First-principles data

Q: What does DFT (PBEsol) give for Zr2SnGeSi2N8 [Pm]?
A: The ρ<sub>calc</sub> is 4.683 g/cc, the mean NN distance is 1.852 angstrom, the a is 8.272 angstrom, the lattice parameter b is 3.178 angstrom, the c-axis lattice parameter is 8.337 angstrom and the β (conventional cell) is 118.7 deg.